Formula	Symmetry	Functional	E_f [eV per atom]
Ba4Zr3O10	#139	r²SCAN	-3.5
Ru3Os2ZnSi4	#123	r²SCAN	-0.4
InHf4N3	P63/mmc	r²SCAN	-1.5
LuAuAl	#189	r²SCAN	-0.8